Relaxed structures from a DFT study of these cases:
- the reaction Sn(Me2amd)* + F* + H(Me2amd)(g) → Sn(Me2amd)2* + HF(g) (Me2amd = N,N'-dimethylacetamidinate) at a top Sn atom (originally bonded to 6 F) on SnF4(001)
- the reaction Sn(Me2amd)2* + 2 F* → Sn vacancy + SnF2(Me2amd)2(g) (Me2amd = N,N'-dimethylacetamidinate) at a top Sn atom (originally bonded to 6 F) on SnF4(001)
- the reaction Sn* + 4 F* → Sn vacancy + SnF4(g) at a top Sn atom (originally bonded to 6 F) on SnF4(001)
- the reaction Sn* + 4 F* + 2 H(Me2amd)(g) → Sn vacancy + SnF2(Me2amd)2(g) + 2 HF(g) (Me2amd = N,N'-dimethylacetamidinate) at a top Sn atom (originally bonded to 6 F) on SnF4(001)
- the etch reaction SnF4(s) + 2 H(Me2amd)(g) → SnF2(Me2amd)2(g) + 2 HF(g) (Me2amd = N,N'-dimethylacetamidinate) of bulk SnF4 (I4/mmm)
- a top Sn atom (originally bonded to 6 F) carrying 1 Me2amd (the surface has 1 F fewer; Me2amd = N,N'-dimethylacetamidinate) on SnF4(001)
- a top Sn atom (originally bonded to 6 F) carrying 2 Me2amd (the surface has 2 F fewer; Me2amd = N,N'-dimethylacetamidinate) on SnF4(001)

They can include metastable forms and reference structures, such as a clean host or a free molecule. Learned potentials proposed many of the starting structures, and made any amorphous part.

A slab (C8F118H18N4Sn30), relaxed in r2SCAN+rVV10 with the first 40 atoms held:
178
Lattice="12.8433 0 0 0.0001 12.8432 0 0 0 30" pbc="T T F"
F 6.421 -0.001 6
F 2.568 1.284 6
F 11.558 2.568 6
F 7.705 3.852 6
F 3.853 5.136 6
F 0 6.421 6
F 8.99 7.705 6
F 5.137 8.99 6
F 1.284 10.274 6
F 10.274 11.558 6
Sn 6.421 -0.001 7.871
F 4.495 0.642 7.851
F 10.916 0.641 7.852
Sn 2.568 1.284 7.872
F 0.641 1.926 7.852
F 7.064 1.926 7.851
Sn 11.558 2.568 7.872
F 3.21 3.21 7.852
F 9.632 3.211 7.852
Sn 7.705 3.852 7.872
F 5.779 4.495 7.852
F 12.201 4.494 7.852
Sn 3.852 5.137 7.872
F 1.926 5.779 7.852
F 8.348 5.779 7.852
Sn -0.001 6.421 7.871
F 4.495 7.063 7.851
F 10.916 7.063 7.852
Sn 8.99 7.705 7.872
F 0.642 8.347 7.852
F 7.063 8.348 7.852
Sn 5.137 8.989 7.872
F 3.21 9.632 7.852
F 9.633 9.632 7.852
Sn 1.284 10.274 7.872
F 5.779 10.916 7.852
F 12.201 10.916 7.852
Sn 10.274 11.558 7.872
F 1.927 12.2 7.852
F 8.348 12.2 7.852
F 6.425 0 9.76
F 12.834 0.005 9.792
F 2.572 1.283 9.762
F 8.979 1.277 9.845
F 5.146 2.553 9.829
F 11.548 2.568 9.761
F 7.704 3.843 9.761
F 1.281 3.853 9.801
F 3.858 5.136 9.761
F 10.267 5.135 9.818
F -0.001 6.423 9.76
F 6.424 6.42 9.82
F 2.579 7.708 9.8
F 8.988 7.706 9.761
F 5.144 8.995 9.762
F 11.556 8.99 9.804
F 1.286 10.276 9.761
F 7.7 10.287 9.839
F 3.876 11.563 9.824
F 10.265 11.562 9.762
Sn 0.004 0.002 11.681
F 4.544 0.626 11.749
F 10.913 0.631 11.715
Sn 8.993 1.286 11.734
F 0.607 1.941 11.683
Sn 5.131 2.572 11.718
F 3.21 3.227 11.68
F 9.611 3.219 11.718
Sn 1.282 3.855 11.691
F 5.811 4.484 11.701
F 12.201 4.506 11.687
Sn 10.276 5.139 11.708
F 1.929 5.783 11.684
F 8.347 5.764 11.719
Sn 6.422 6.418 11.71
F 4.499 7.063 11.707
F 10.91 7.068 11.697
Sn 2.573 7.706 11.69
F 0.643 8.344 11.681
F 7.071 8.339 11.704
Sn 11.562 8.991 11.694
F 3.229 9.626 11.692
F 9.637 9.632 11.703
Sn 7.708 10.266 11.729
F 12.186 10.921 11.683
Sn 3.852 11.558 11.713
F 1.929 12.205 11.664
F 7.049 1.878 11.768
F 5.798 10.965 11.761
F 8.308 12.212 11.773
F 2.509 1.335 13.545
F 9.004 1.275 13.625
F 5.126 2.596 13.602
F 11.526 2.627 13.629
F 1.273 3.903 13.578
F 3.888 5.151 13.62
F 10.282 5.156 13.599
F 6.45 6.389 13.599
F 12.838 6.428 13.637
F 2.547 7.715 13.579
F 5.18 8.992 13.643
F 11.566 8.981 13.585
F 7.717 10.242 13.614
F 1.274 10.282 13.563
F 3.825 11.558 13.6
F 0.006 12.816 13.566
F 8.996 7.698 13.672
F 10.243 11.516 13.683
F 7.714 3.729 13.762
Sn 2.659 1.324 15.444
F 0.684 1.953 15.432
Sn 1.3 10.311 15.45
F 11.064 0.606 15.463
F 4.471 0.747 15.519
Sn 11.611 2.564 15.516
Sn 3.907 5.185 15.51
Sn 0.033 6.439 15.523
F 4.516 7.101 15.473
F 0.653 8.379 15.538
Sn 5.192 9.064 15.541
F 3.224 9.679 15.507
F 12.183 10.873 15.546
F 1.859 12.247 15.546
F 8.3 12.266 15.547
F 3.161 3.311 15.551
F 9.701 3.256 15.644
Sn 7.721 3.734 15.648
F 5.814 4.46 15.62
F 12.232 4.512 15.608
F 8.388 5.714 15.62
F 1.963 5.833 15.57
F 10.935 7.074 15.592
Sn 8.988 7.654 15.558
F 9.584 9.626 15.641
Sn 10.219 11.59 15.567
F 7.057 8.196 15.669
F 6.005 10.791 15.794
F 7.069 1.831 15.921
H 4.183 11.69 16.823
Sn 7.479 0.218 17.305
F 2.405 1.411 17.339
F 1.346 10.278 17.344
F 9.195 1.126 17.362
F 11.721 2.493 17.396
F 3.914 5.2 17.395
F 0.025 6.487 17.404
F 4.982 8.8 17.416
H 12.245 12.674 17.423
F 7.736 3.935 17.525
F 9.053 7.725 17.454
N 10.476 11.559 17.602
C 4.309 11.933 17.87
N 5.478 12.776 18.008
N 8.256 11.219 18.146
C 11.766 12.018 18.145
H 3.421 12.47 18.199
H 6.367 10.349 18.294
H 4.403 11.003 18.436
C 9.539 11.075 18.426
H 12.442 11.192 18.352
H 7.653 9.363 18.946
C 7.288 10.385 18.862
C 5.648 0.798 19.006
N 6.87 1.303 19.034
H 11.587 12.618 19.036
H 3.694 1.501 19.402
H 9.805 9.256 19.442
H 8.372 2.572 19.642
C 9.964 10.319 19.646
H 6.765 3.26 19.817
C 7.346 2.342 19.919
H 11.016 10.46 19.864
H 7.073 10.779 19.861
C 4.564 1.148 19.96
H 4.259 0.264 20.523
H 9.362 10.588 20.513
H 4.89 1.918 20.654
H 7.33 2.012 20.962

A slab (C8F118H18N4Sn30), relaxed in r2SCAN+rVV10 with the first 40 atoms held:
178
Lattice="12.8433 0 0 0.0001 12.8432 0 0 0 30" pbc="T T F"
F 6.421 -0.001 6
F 2.568 1.284 6
F 11.558 2.568 6
F 7.705 3.852 6
F 3.853 5.136 6
F 0 6.421 6
F 8.99 7.705 6
F 5.137 8.99 6
F 1.284 10.274 6
F 10.274 11.558 6
Sn 6.421 -0.001 7.871
F 4.495 0.642 7.851
F 10.916 0.641 7.852
Sn 2.568 1.284 7.872
F 0.641 1.926 7.852
F 7.064 1.926 7.851
Sn 11.558 2.568 7.872
F 3.21 3.21 7.852
F 9.632 3.211 7.852
Sn 7.705 3.852 7.872
F 5.779 4.495 7.852
F 12.201 4.494 7.852
Sn 3.852 5.137 7.872
F 1.926 5.779 7.852
F 8.348 5.779 7.852
Sn -0.001 6.421 7.871
F 4.495 7.063 7.851
F 10.916 7.063 7.852
Sn 8.99 7.705 7.872
F 0.642 8.347 7.852
F 7.063 8.348 7.852
Sn 5.137 8.989 7.872
F 3.21 9.632 7.852
F 9.633 9.632 7.852
Sn 1.284 10.274 7.872
F 5.779 10.916 7.852
F 12.201 10.916 7.852
Sn 10.274 11.558 7.872
F 1.927 12.2 7.852
F 8.348 12.2 7.852
F 0.007 0.006 9.803
F 6.423 0 9.759
F 2.575 1.283 9.761
F 8.985 1.276 9.818
F 5.138 2.559 9.845
F 11.559 2.571 9.761
F 1.288 3.847 9.807
F 7.701 3.846 9.761
F 3.853 5.134 9.762
F 10.271 5.138 9.802
F 0.001 6.42 9.761
F 6.412 6.42 9.811
F 2.576 7.705 9.802
F 8.981 7.703 9.761
F 5.137 8.993 9.762
F 11.555 8.991 9.794
F 1.289 10.276 9.761
F 7.696 10.281 9.829
F 3.867 11.56 9.84
F 10.27 11.561 9.763
F 10.932 0.66 11.686
Sn 8.999 1.283 11.707
F 0.658 1.926 11.714
F 7.054 1.88 11.746
Sn 5.137 2.567 11.735
F 3.206 3.192 11.717
F 9.61 3.221 11.688
Sn 1.283 3.854 11.696
F 5.79 4.487 11.71
F 12.198 4.497 11.69
Sn 10.272 5.139 11.693
F 1.924 5.778 11.687
F 8.337 5.76 11.7
Sn 6.416 6.421 11.7
F 4.488 7.06 11.717
F 10.907 7.064 11.684
Sn 2.564 7.707 11.691
F 0.637 8.346 11.68
F 7.04 8.35 11.706
Sn 11.557 8.993 11.684
F 3.204 9.63 11.7
F 9.629 9.62 11.679
Sn 7.707 10.27 11.718
F 12.226 10.91 11.677
Sn 3.853 11.553 11.73
F 1.942 12.233 11.702
F 8.301 12.217 11.743
Sn 0.006 12.841 11.693
F 4.546 0.624 11.756
F 5.798 10.964 11.752
F 10.323 11.545 13.525
F 0.037 0.026 13.581
F 9.017 1.302 13.593
F 5.167 2.557 13.626
F 11.528 2.626 13.623
F 1.279 3.875 13.586
F 3.849 5.088 13.617
F 10.25 5.131 13.584
F 6.425 6.387 13.589
F 12.791 6.425 13.625
F 2.52 7.69 13.579
F 8.957 7.69 13.601
F 11.556 8.967 13.572
F 1.291 10.312 13.616
F 7.717 10.264 13.605
F 3.849 11.569 13.616
F 2.72 1.302 13.741
F 7.666 3.741 13.71
F 5.091 9.052 13.654
F 4.493 7.123 15.421
F 12.145 10.97 15.438
Sn 10.157 11.61 15.42
F 10.99 0.651 15.526
F 0.684 1.973 15.468
Sn 11.587 2.566 15.509
Sn 3.836 5.233 15.498
F 1.885 5.823 15.521
F 8.321 5.766 15.52
Sn 12.794 6.46 15.511
Sn 8.918 7.721 15.489
F 7.005 8.373 15.55
F 9.644 9.609 15.517
Sn 1.205 10.34 15.504
F 8.379 12.293 15.498
Sn 2.655 1.325 15.626
Sn 7.68 3.824 15.589
F 5.751 4.516 15.645
F 12.171 4.515 15.584
F 10.849 7.047 15.571
F 0.544 8.4 15.558
Sn 5.073 9.132 15.554
F 3.063 9.556 15.618
F 1.997 12.228 15.612
F 9.614 3.179 15.652
F 3.189 3.297 15.688
F 5.515 10.979 15.83
F 4.566 0.852 16.026
F 6.938 1.965 15.978
H 7.558 10.414 16.868
F 10.391 11.525 17.309
F 11.599 2.545 17.397
F 3.785 5.346 17.378
F 12.821 6.447 17.391
F 8.907 7.717 17.375
F 4.99 8.769 17.422
F 1.139 10.371 17.39
F 2.238 1.361 17.476
F 7.716 4.047 17.469
Sn 6.178 0.868 17.63
C 7.53 10.632 17.931
N 7.46 12.06 18.107
H 6.663 10.132 18.363
H 8.437 10.232 18.381
H 4.252 10.961 18.393
H 2.758 11.9 18.492
H 5.707 4.246 18.643
N 4.959 2.305 18.657
N 4.552 0.131 18.786
N 7.939 1.26 18.789
C 3.755 11.773 18.92
C 8.246 12.811 18.862
C 4.212 1.343 19.2
H 9.569 2.543 19.163
C 5.104 3.608 19.281
H 4.133 4.091 19.399
H 10.234 0.027 19.573
C 8.593 2.28 19.581
H 7.983 3.177 19.577
H 9.517 11.258 19.633
C 9.318 12.314 19.767
H 2.555 2.475 19.885
H 3.658 11.477 19.969
C 3.147 1.618 20.2
H 2.497 0.756 20.322
H 5.59 3.531 20.26
H 8.726 1.956 20.618
H 9.02 12.502 20.801
H 3.607 1.858 21.163

A slab (C8F118H18N4Sn30), relaxed in r2SCAN+rVV10 with the first 40 atoms held:
178
Lattice="12.8433 0 0 0.0001 12.8432 0 0 0 30" pbc="T T F"
F 6.421 -0.001 6
F 2.568 1.284 6
F 11.558 2.568 6
F 7.705 3.852 6
F 3.853 5.136 6
F 0 6.421 6
F 8.99 7.705 6
F 5.137 8.99 6
F 1.284 10.274 6
F 10.274 11.558 6
Sn 6.421 -0.001 7.871
F 4.495 0.642 7.851
F 10.916 0.641 7.852
Sn 2.568 1.284 7.872
F 0.641 1.926 7.852
F 7.064 1.926 7.851
Sn 11.558 2.568 7.872
F 3.21 3.21 7.852
F 9.632 3.211 7.852
Sn 7.705 3.852 7.872
F 5.779 4.495 7.852
F 12.201 4.494 7.852
Sn 3.852 5.137 7.872
F 1.926 5.779 7.852
F 8.348 5.779 7.852
Sn -0.001 6.421 7.871
F 4.495 7.063 7.851
F 10.916 7.063 7.852
Sn 8.99 7.705 7.872
F 0.642 8.347 7.852
F 7.063 8.348 7.852
Sn 5.137 8.989 7.872
F 3.21 9.632 7.852
F 9.633 9.632 7.852
Sn 1.284 10.274 7.872
F 5.779 10.916 7.852
F 12.201 10.916 7.852
Sn 10.274 11.558 7.872
F 1.927 12.2 7.852
F 8.348 12.2 7.852
F 0.007 0.001 9.799
F 6.421 0.002 9.759
F 2.576 1.282 9.761
F 8.982 1.279 9.832
F 5.142 2.566 9.847
F 11.561 2.566 9.761
F 1.29 3.848 9.809
F 7.7 3.847 9.762
F 3.852 5.136 9.762
F 10.266 5.133 9.813
F 0.001 6.42 9.761
F 6.416 6.415 9.815
F 2.573 7.707 9.8
F 8.983 7.705 9.761
F 5.137 8.996 9.761
F 11.562 8.988 9.787
F 1.29 10.275 9.761
F 7.701 10.289 9.813
F 3.863 11.565 9.841
F 10.271 11.559 9.763
F 10.925 0.648 11.688
Sn 8.995 1.285 11.722
F 0.663 1.918 11.711
Sn 5.14 2.576 11.737
F 3.204 3.192 11.716
F 9.616 3.217 11.701
Sn 1.283 3.852 11.699
F 5.779 4.503 11.72
F 12.2 4.49 11.686
Sn 10.272 5.135 11.703
F 1.928 5.779 11.696
F 8.342 5.776 11.71
Sn 6.422 6.425 11.705
F 4.492 7.075 11.711
F 10.91 7.062 11.681
Sn 2.567 7.707 11.689
F 0.641 8.34 11.684
F 7.032 8.359 11.683
Sn 11.557 8.987 11.676
F 3.222 9.63 11.703
F 9.628 9.607 11.67
Sn 7.711 10.272 11.702
F 12.227 10.903 11.675
F 5.796 10.962 11.745
Sn 3.854 11.56 11.731
F 1.94 12.224 11.705
F 8.292 12.218 11.74
Sn 0.001 12.838 11.688
F 4.549 0.628 11.758
F 7.054 1.888 11.756
F 10.286 11.511 13.508
F 9.001 1.279 13.608
F 5.146 2.578 13.623
F 11.542 2.594 13.6
F 1.289 3.853 13.589
F 3.826 5.116 13.64
F 10.291 5.146 13.592
F 12.815 6.385 13.624
F 6.386 6.473 13.593
F 2.555 7.714 13.581
F 8.931 7.69 13.621
F 11.568 8.95 13.564
F 7.7 10.241 13.587
F 1.323 10.29 13.598
F 3.869 11.568 13.622
F 0.026 12.841 13.575
F 2.708 1.237 13.739
F 7.7 3.851 13.685
F 5.111 9.127 13.699
F 0.672 1.93 15.446
F 12.108 10.909 15.391
Sn 10.116 11.546 15.404
F 10.93 0.6 15.479
Sn 11.565 2.516 15.488
Sn 3.837 5.16 15.527
F 8.315 5.753 15.516
Sn 12.794 6.4 15.51
F 4.413 7.118 15.506
Sn 8.914 7.666 15.511
F 0.612 8.328 15.502
F 9.649 9.547 15.525
Sn 1.163 10.29 15.479
F 8.291 12.087 15.498
Sn 2.623 1.252 15.624
F 9.643 3.196 15.606
Sn 7.648 3.766 15.583
F 12.187 4.462 15.6
F 5.774 4.642 15.619
F 1.887 5.751 15.551
F 10.861 7.025 15.577
F 6.991 8.397 15.619
Sn 5.065 9.055 15.579
F 3.288 3.192 15.651
F 3.116 9.673 15.654
F 1.85 12.202 15.658
F 6.861 2.032 15.824
F 4.426 0.464 16.029
F 5.615 10.978 15.973
H 8.805 1.215 16.872
F 10.384 11.479 17.29
F 11.604 2.445 17.373
F 3.79 5.219 17.412
F 12.828 6.446 17.39
F 8.897 7.709 17.399
F 1.035 10.245 17.359
F 2.258 1.455 17.473
F 7.757 4.078 17.459
F 4.965 8.846 17.458
Sn 5.689 12.298 17.633
C 8.649 1.057 17.936
N 7.715 12.817 18.111
H 9.61 0.814 18.384
H 8.272 1.983 18.37
H 5.83 2.808 18.391
H 4.072 2.971 18.505
H 3.247 9.907 18.628
N 3.843 11.9 18.651
N 4.846 1.027 18.789
N 6.844 10.903 18.78
C 4.945 2.465 18.925
C 7.88 11.735 18.855
C 3.837 0.273 19.2
H 7.385 8.91 19.2
C 3.165 10.776 19.273
H 2.104 10.988 19.403
H 5.714 9.336 19.533
H 9.432 10.468 19.523
C 6.734 9.701 19.582
H 9.83 12.186 19.638
C 9.035 11.458 19.75
H 1.828 0.425 19.857
H 5.057 2.759 19.972
C 2.824 0.7 20.201
H 3.607 10.532 20.246
H 2.864 1.773 20.363
H 6.985 9.894 20.629
H 8.685 11.453 20.785
H 3.011 0.186 21.147

A molecule (C8F2H18N4Sn), relaxed in r2SCAN+rVV10:
33
C8F2H18N4Sn
Sn -0.93 0.238 -0.857
F -1.097 1.561 -2.269
F -2.649 -0.606 -1.181
N 0.497 1.505 0.273
C 1.857 1.973 0.28
C -0.436 1.877 1.127
C -0.243 2.832 2.256
N -1.61 1.305 0.872
C -2.822 1.547 1.608
H 1.93 3.05 0.09
H 2.374 1.753 1.22
H 2.399 1.466 -0.518
H -0.565 2.376 3.194
H 0.793 3.146 2.351
H -0.866 3.715 2.101
H -3.13 2.598 1.567
H -2.734 1.26 2.663
H -3.615 0.95 1.162
N 0.419 -1 -1.968
C 1.007 -1.084 -3.279
C 0.566 -1.909 -1.008
C 1.407 -3.128 -1.185
N -0.112 -1.6 0.08
C -0.174 -2.404 1.271
H 0.694 -0.211 -3.848
H 2.103 -1.092 -3.245
H 0.677 -1.975 -3.825
H 1.002 -3.738 -1.996
H 1.449 -3.728 -0.281
H 2.421 -2.846 -1.475
H 0.813 -2.582 1.712
H -0.772 -1.875 2.012
H -0.653 -3.374 1.097
